{"formula": "BrCoTe", "sg": "R3m, No. 160", "xc": "r2SCAN+rVV10", "electron effective mass m* [mₑ]": 0.83}
{"formula": "ClNd3O8Si2", "sg": "C2/c, No. 15", "xc": "r²SCAN", "electron effective mass m* [mₑ]": 1.10}
{"formula": "ZnMn3O7·3H2O", "sg": "R-3, No. 148", "xc": "r2SCAN+U+rVV10", "electron effective mass m* [mₑ]": 3.10}
{"formula": "As2HgO8Zr", "sg": "C2/m, No. 12", "xc": "r²SCAN", "electron effective mass m* [mₑ]": 0.67}
{"formula": "Eu2NbO7Sc", "sg": "Imma, No. 74", "xc": "r²SCAN", "electron effective mass m* [mₑ]": 22.00}
{"formula": "C13H7ClF3NO2S", "sg": "P-1, No. 2", "xc": "r2SCAN+rVV10", "electron effective mass m* [mₑ]": 7.10}
{"formula": "alluaudite Fe3NaO12P3", "xc": "r2SCAN+U", "electron effective mass m* [mₑ]": 21.00}
{"formula": "AgIn2LiS4", "sg": "I-4, No. 82", "xc": "r²SCAN", "electron effective mass m* [mₑ]": 0.24}